Computed values

| compound | space group | method | result |
|---|---|---|---|
| K4Sc3SbS8 | C2/m | r2SCAN+rVV10 | formation energy per atom -1.74 eV per atom |
| hexagonal Li3P | P63/mmc | r2SCAN | modulus of rigidity 36 GPa; modulus of elasticity 84 GPa |
| BiI$_{3}$ (bismuth triiodide) | P4$_{2}$/m, no. 84 | PBE | net spin moment 0.00 Bohr magnetons per atom |
| MoAl5BC3 | P3m1 | r2SCAN | modulus of rigidity 116 GPa; modulus of elasticity 286 GPa |
| LiCaMnH$_{8}$ | I$\bar{4}$, no. 82 | r2SCAN | atomic volume 8.3 Å³ per atom |
| Mn$_{2}$Se$_{3}$ | R3m, no. 160 | r2SCAN | density ρ 5.37 g/cm³; E$_{hull}$ (compound itself excluded from the hull) 60 meV atom⁻¹; crystal binding energy relative to isolated atoms 3.53 eV per atom; density of states at the Fermi energy 0.52 per eV per atom |
| ZnCo$_{2}$S$_{4}$ | Pmn2$_{1}$, no. 31 | r2SCAN+rVV10 | density ρ 3.88 g/cm³; crystal binding energy relative to isolated atoms 3.80 eV per atom; density of states at the Fermi energy 0.493 per eV per atom |
| Rb$_{3}$Au$_{3}$Bi$_{2}$ | R$\bar{3}$m, no. 166 | HSE06 | computed E$_{g}$ (direct) 1.64 eV |
| Rb$_{3}$As$_{2}$Br$_{9}$ | P$\bar{3}$m1, no. 164 | r2SCAN+rVV10 | density ρ 4.14 g/cm³; E$_{hull}$ (compound itself excluded from the hull) -39 meV atom⁻¹; crystal binding energy relative to isolated atoms 2.75 eV per atom |
| SrMnGa2Ge | P4/nmm | r2SCAN | density ρ 5.70 g/cm³; E$_{hull}$ (compound itself excluded from the hull) -4 meV atom⁻¹; crystal binding energy relative to isolated atoms 3.42 eV per atom; density of states at the Fermi energy 0.13 per eV per atom |
| Pd$_{5}$SnSi | P4/mmm, no. 123 | r2SCAN | computed bandgap energy 0.00 eV |
| CrPSe$_{2}$S | Fdd2, no. 43 | PBE | atomic volume 22.3 Å³ per atom |
| Fe3GaAs | P-6m2 | r2SCAN | density ρ 7.46 g/cm³; E$_{hull}$ (compound itself excluded from the hull) 235 meV atom⁻¹; crystal binding energy relative to isolated atoms 3.89 eV per atom; density of states at the Fermi energy 0.46 per eV per atom |
| AgPbO$_{3}$ | Im$\bar{3}$, no. 204 | r2SCAN | density ρ 8.91 g/cm³; E$_{hull}$ (compound itself excluded from the hull) 47 meV atom⁻¹; crystal binding energy relative to isolated atoms 3.44 eV per atom; density of states at the Fermi energy 0.27 per eV per atom |
| P$_{3}$N$_{5}$H$_{4}$Br$_{6}$ | Cm, no. 8 | r2SCAN+D4 | atomic volume 20.3 Å³ per atom |
| Na2BaVO4F | I4/mcm | r2SCAN | atomic volume 14.3 Å³ per atom |